Simulation summary

* Pb$_2$SrSeS$_2$ (space group Immm): r2SCAN+rVV10 total magnetic moment per atom 0.00 μ_B/atom